DFT results

amorphous MoO$_{3}$ with 4.1 × 10¹⁴ OH/cm² (model of Mo native oxide), reaction Ru(EtCp)(dmpd) → RuC14H20* (in which its Ru-C bond parts; Ru(EtCp)(dmpd) = (2,4-dimethylpentadienyl)(ethylcyclopentadienyl)ruthenium), 1.46 nm² cell / HSE06-D3(BJ)//r2SCAN+rVV10 (remark: r2SCAN+rVV10 missed its lab check on barriers; a spin crossing wasn't calculated; an approximate top, which may be no true saddle; its electronic state is in doubt; one patch of a glass that a learned potential made; the path was followed in a higher electronic state) / transition-state energy (relative to the separated reactants): -0.77 eV
OH-terminated amorphous SiO$_{2}$ (4.1 OH nm⁻²), reaction O-H* + Mo(MeCp)(CO)2(NO) → O-Mo(CO)2(NO)* + MeCpH (Mo(MeCp)(CO)2(NO) = dicarbonyl(methylcyclopentadienyl)(nitrosyl)molybdenum) at a full inhibitor layer of (dimethylamino)trimethylsilane (bound by SiMe3(NMe2) + H* → SiC3H9* + C2H7N; 2.8 per nm²), less one molecule per cell,, 1.45 nm² cell / HSE06-D3(BJ)//r2SCAN+rVV10 (remark: not checked against measurements; from a constrained structure, not a true saddle; one patch of a glass that a learned potential made; the slab has a lower form) / transition-state energy (relative to the separated reactants): 0.56 eV / activation barrier (from the adsorbed state): 1.36 eV / shift of the transition-state energy by the inhibitor (inhibited less uninhibited surface, each at its best site): 0.02 eV
OH-terminated amorphous HfO$_{2}$ (6.7 OH nm⁻²), reaction Hf(NMe2)4 → HfC8H24N4(H)* (in which the surface's O-H bond parts, with what it took from the surface in brackets; Hf(NMe2)4 = tetrakis(dimethylamido)hafnium) at a full inhibitor layer of 1,2-ethanedithiol (bound by ethanedithiol + OH* → C2H5S2* + H2O; 3.3 per nm²), less one molecule per cell,, 1.19 nm² cell / optB88-vdW//r2SCAN+rVV10 (remark: not checked against measurements; from a constrained structure, not a true saddle; one patch of a glass that a learned potential made) / transition-state energy (relative to the separated reactants): -1.47 eV
OH/H-terminated Si$_{0.5}$Ge$_{0.5}$(100) (Si-OH and Ge-H on every dimer, alternating from side to side along the row), reaction O-H* + MoCl5 → O-MoCl4* + HCl at a full inhibitor layer of (dimethylamino)trimethylsilane (bound by SiMe3(NMe2) + H* → SiC3H9* + C2H7N; 3.3 per nm²), less one molecule per cell,, 1.22 nm² cell / optB88-vdW//r2SCAN+rVV10 (remark: not checked against measurements; an electron may have moved between the precursor and the surface; one random arrangement of the alloy) / transition-state energy (relative to the separated reactants): -0.33 eV / activation barrier (from the adsorbed state): 0.98 eV / shift of the transition-state energy by the inhibitor (inhibited less uninhibited surface, each at its best site): 0.68 eV
clean tungsten (110) surface, reaction Mo(PhEt)2 → C16H19Mo* + H* (by C-H scission; Mo(PhEt)2 = bis(ethylbenzene)molybdenum) at a full inhibitor layer of pyridine (bound by pyridine → C5H4N* + ½ H2; 4.7 per nm²), less one molecule per cell,, 1.48 nm² cell / r2SCAN+rVV10 (remark: not checked against measurements; a higher saddle may lie on the way; a spectator ligand has slipped on or left its metal; a structure isn't fully relaxed; other bonds change too; the inhibitors move aside, over an unknown barrier) / transition-state energy (relative to the separated reactants): -0.17 eV / shift of the transition-state energy by the inhibitor (inhibited less uninhibited surface, each at its best site): 3.73 eV
clean copper (111) surface, reaction [C2H3O2]* + Ru(PhEt)(Et-chd) → [C2H3O2]Ru(PhEt)* + Et-chd (Ru(PhEt)(Et-chd) = (1-ethyl-1,4-cyclohexadiene)(ethylbenzene)ruthenium) at a full inhibitor layer of acetic acid (bound by AcOH → C2H3O2* + ½ H2; 6.7 per nm²), less one molecule per cell,, 1.48 nm² cell / rev-vdW-DF2//r2SCAN+rVV10 (remark: not checked against measurements; from a constrained structure, not a true saddle; the products lie above the transition state) / transition-state energy (relative to the separated reactants): 1.01 eV
amorphous Si$_{2}$N$_{2}$O functionalized with NH$_{2}$ at 1.7/nm², OH at 3.4/nm² and NH at 3.4/nm², reaction N-H* + Ru(EtCp)2 → N-Ru(EtCp)* + EtCpH (Ru(EtCp)2 = bis(ethylcyclopentadienyl)ruthenium) at a full inhibitor layer of (dimethylamino)trimethylsilane (bound by SiMe3(NMe2) + H* → SiC3H9* + C2H7N; 2.5 per nm²), less one molecule per cell,, 1.18 nm² cell / rev-vdW-DF2//r2SCAN+rVV10 (remark: not checked against measurements; its edge-sharing tetrahedra may be unusually reactive; one patch of a glass that a learned potential made; the slab has a lower form) / transition-state energy (relative to the separated reactants): 2.14 eV / activation barrier (from the adsorbed state): 2.79 eV / shift of the transition-state energy by the inhibitor (inhibited less uninhibited surface, each at its best site): 0.83 eV / reaction energy (from the separated reactants to the adsorbed products): 1.75 eV / reaction energy (from the separated reactants to the separated products): 2.50 eV
hydroxylated m-ZrO$_{2}$($\bar{1}$11), bridging OH coverage 4.5 nm⁻², reaction [C2H5O]* + Ru(tmm)(CO)3 → [C2H5O]Ru(tmm)(CO)2* + CO (Ru(tmm)(CO)3 = tricarbonyl(trimethylenemethane)ruthenium) at a full inhibitor layer of ethanol (bound by EtOH + OH* → C2H5O* + H2O; 4.5 per nm²), 1.33 nm² cell / r2SCAN+rVV10 (remark: not checked against measurements; an unconfirmed saddle) / transition-state energy (relative to the separated reactants): 1.76 eV / activation barrier (from the adsorbed state): 2.30 eV
clean cobalt (0001) surface, reaction C2H5O* + H2O → EtOH + OH* at a full inhibitor layer of ethanol (bound by EtOH → C2H5O* + ½ H2; 5.4 per nm²), 1.47 nm² cell / r2SCAN+rVV10 (remark: this method missed its lab check on layers' densities and losses; the top comes before the co-reactant splits) / transition-state energy (relative to the separated reactants): 0.21 eV
Cu2O(100) with 5.6 bridging OH per nm² (a model of copper's native oxide), reaction [C2H5O]* + HfCl4 → Cl* + [C2H5O]HfCl3 at a full inhibitor layer of ethanol (bound by EtOH + OH* → C2H5O* + H2O; 5.6 per nm²), less one molecule per cell,, 1.43 nm² cell / optB88-vdW//r2SCAN+rVV10 (remark: not checked against measurements; from a constrained structure, not a true saddle; the top may be a constrained point on the way into the layer) / transition-state energy (relative to the separated reactants): -0.04 eV
clean ruthenium (0001) surface, reaction AlEt3 → AlEt2* + Et* (AlEt3 = triethylaluminium) at a full inhibitor layer of butanethiol (bound by BuSH → C4H9S* + ½ H2; 5.7 per nm²), 1.57 nm² cell / optB88-vdW//r2SCAN+rVV10 (remark: not checked against measurements; from a constrained structure, not a true saddle; the inhibitors move aside, over an unknown barrier) / transition-state energy (relative to the separated reactants): 3.23 eV / activation barrier (from the adsorbed state): 3.94 eV
disordered RuO$_{2}$ layer on Ru(0001), with 3.8 OH per nm² (a model of ruthenium's native oxide), reaction O-H* + HfCl4 → O-HfCl3* + HCl at a full inhibitor layer of butanethiol (bound by BuSH + OH* → C4H9S* + H2O; 3.8 per nm²), less one molecule per cell,, 1.57 nm² cell / optB88-vdW//r2SCAN+rVV10 (remark: not checked against measurements; its electronic state is in doubt; one patch of a glass that a learned potential made; the reference layer relaxed to a lower form) / transition-state energy (relative to the separated reactants): -0.60 eV / activation barrier (from the adsorbed state): 0.98 eV / shift of the transition-state energy by the inhibitor (inhibited less uninhibited surface, each at its best site): 0.30 eV / reaction energy (from the separated reactants to the adsorbed products): -0.85 eV / reaction energy (from the separated reactants to the separated products): -0.66 eV